Calculated properties

formula, space group, case, method, remark, result
Sr2Rh3Sn, R-3m, "Ba substituting for Sr, 1 in 8", HSE06, -, DOS within ~0.4 eV of EF 0.384 states/eV per atom
Y2In5Sn, Pbam, -, PBEsol, -, DOS within ~0.4 eV of EF 0.424 states/eV per atom
Sc₅Sn₂Sb, I4/mcm, "neutral Sc monovacancy (VSc) (11-fold site), 32-atom cell", AM05, "doubtful: the average over energy may be far from the value at the Fermi level itself, and can even change the other way", DOS within ~0.4 eV of EF 1.129 states/eV per atom
Ta2W5, R-3m, "Hf substituting for W (next to 4 Ta and 4 W), 1 in 20", AM05, -, DOS within ~0.4 eV of EF 0.501 states/eV per atom
Zr₂PdAl, P4/mmm, "Hf-for-Zr substitution (HfZr), 1 in 16", v2-sregTM, -, DOS within ~0.4 eV of EF 0.765 states/eV per atom
TiCu₈, I4/mmm, -, LDA, -, DOS within ~0.4 eV of EF 0.648 states/eV per atom
2H-NbSe2, P63/mmc, "As substituting for Se, 1 in 16", HSE06+D3(BJ), "doubtful: the cells may differ in a second way, such as a distortion that only some of them made, so their differences needn't come from the stated change", DOS within ~0.4 eV of EF 0.528 states/eV per atom
Mg₃Si₂, P4/mbm, -, LDA, -, DOS within ~0.4 eV of EF 0.279 states/eV per atom
Nb2CSSe, -, "neutral Se vacancy in a sheet, 35-atom cell", MVS, -, DOS within ~0.4 eV of EF 0.288 states/eV per atom
RuCoGaSi, F4̄3m, -, PBEsol, -, DOS within ~0.4 eV of EF 0.456 states/eV per atom
V₆PtIn, Pm3̄, "neutral In monovacancy (v_In), 32-atom cell", PBEsol, -, DOS within ~0.4 eV of EF 1.286 states/eV per atom
CaY₆Se₈, Fm3̄m, -, HISS, doubtful, DOS within ~0.4 eV of EF 0.358 states/eV per atom
AgCu3Al6, P3m1, "Hg substituting for Al (site 2 of 6), 1 in 18", r2SCAN+SOC, -, DOS within ~0.4 eV of EF 0.262 states/eV per atom
Ta4Nb4CN3, P3m1, "Sb substituting for Ta (site 2 of 4), 1 in 16", optPBE-vdW, -, DOS within ~0.4 eV of EF 0.458 states/eV per atom
Ti₂V₂C₃N, R3̄m, "Sn-for-vanadium substitution (Sn_V), 1 in 8", r²SCAN, -, DOS within ~0.4 eV of EF 0.425 states/eV per atom
Sc₂Co₃Ga, R3̄m, -, HSE06, doubtful: it relaxed to a cell whose proportions differ from the given one's by over 8%, DOS within ~0.4 eV of EF 0.501 states/eV per atom
β-PdCu, -, "Ga-for-Pd substitution (GaPd), 1 in 16", PBEsol, -, DOS within ~0.4 eV of EF 0.639 states/eV per atom
Ca₂Ni₆GeC, R3̄m, -, HISS, -, DOS within ~0.4 eV of EF 0.329 states/eV per atom
SrCoO₂Br, Cmcm, "neutral Li interstitial (Liᵢ), 30-atom cell", PBEsol, -, DOS within ~0.4 eV of EF 0.450 states/eV per atom; spin polarization near the Fermi level -98.23 %; M_tot per cell 11 μB; maximum site-projected spin moment 1.467 μB
Ti2MnTe6, -, "neutral Mn-on-Te antisite (next to 2 Mn and 1 Ti) in a sheet, 27-atom cell", HLE17, -, DOS within ~0.4 eV of EF 0.476 states/eV per atom; spin polarization near the Fermi level 42.37 %; M_tot per cell 16.86 μB; maximum site-projected spin moment 3.863 μB
Ti₅Se₄, I4/m, "B-for-Se substitution (BSe), 1 in 12", r²SCAN, -, DOS within ~0.4 eV of EF 0.803 states/eV per atom
ScS, P63/mmc, "In substituting for Sc, 1 in 16", SOGGA, -, DOS within ~0.4 eV of EF 0.404 states/eV per atom
CaZn3Ga, Fmm2, -, optB88-vdW, -, DOS within ~0.4 eV of EF 0.410 states/eV per atom
TaVMoRu, P4mm, "Ti-for-Mo substitution (Ti_Mo), 1 in 8", r²SCAN, -, DOS within ~0.4 eV of EF 0.591 states/eV per atom
Au2Ni3Sn2, R-3m, -, PBEsol, -, DOS within ~0.4 eV of EF 0.492 states/eV per atom
cubic Laves phase ytterbium dialuminide, -, -, LDA, -, DOS within ~0.4 eV of EF 0.483 states/eV per atom
PdNi₇GeSi₇, Pm, -, PBEsol, -, DOS within ~0.4 eV of EF 0.287 states/eV per atom
Ba₈Pt₃S, R3̄m, -, r2SCAN+rVV10, -, DOS within ~0.4 eV of EF 0.712 states/eV per atom
Nb₃Mo₃PtAl, R3, "Pb-for-Al substitution (PbAl), 1 in 4", PBEsol, -, DOS within ~0.4 eV of EF 1.028 states/eV per atom
WRh₅, P6̄2m, "neutral Rh monovacancy (VRh) (next to 9 Rh and 3 W), 36-atom cell", r²SCAN, -, DOS within ~0.4 eV of EF 0.974 states/eV per atom
RhCoZnGa, F-43m, "Hg substituting for Ga, 1 in 8", HSE06, -, DOS within ~0.4 eV of EF 0.322 states/eV per atom
Nb4Mo3Ru7, P2/m, "W substituting for Mo (8-fold site), 1 in 6", TASK, -, DOS within ~0.4 eV of EF 0.564 states/eV per atom